{"compound": "In2YCsI2Br4", "space_group": "#1", "method": "HSE", "remark": "doubtful: it includes the strain energy of another functional's geometry", "mixing energy relative to CsYIn2Br6 and CsYIn2I6 in the R3 structure [meV/atom]": 11.68}